DFT results

With DD-r²SCANH with spin-orbit coupling, we obtain for orthorhombic strontium zinc sulfide (Sr2ZnS3) [Pnma, no. 62] a bandgap difference (lowest direct − fundamental, DD-r2SCANH) of 0.00 eV. Calculations on orthorhombic zinc vanadium nitride (Zn2VN3) [Cmc2_1, no. 36] with DD-r²SCANH with spin-orbit coupling yield a bandgap difference (lowest direct − fundamental, DD-r2SCANH) of 0.17 eV.